| formula | space group | system | method | remark | result |
|---|---|---|---|---|---|
| monoclinic HfO2 | P21/c | In on Hf's site next to interstitial H, net spin 1 μB at charge -1 and 0 μB at charge -2, in a metastable form at charge -1 | r2SCAN | one charge is never the lowest (negative U); the pair isn't bound at some charges; such barriers missed their lab check, and real ones can be far lower | electron capture barrier from Marcus theory (initial charge state -1) 0.05 eV |
| 4H-SiC | - | complex formed by a native carbon interstitial and a native carbon interstitial, net magnetization 0 μB (q = +2), 1 μB (q = +1) | HISS | such barriers missed their lab check, and real ones can be far lower | electron capture barrier from Marcus theory (initial charge state +2) 2.32 eV; classical h⁺ capture barrier (CCD curve crossing, q_initial = +1) 0.01 eV; Marcus activation energy for hole capture by the defect in charge state +1 0.02 eV |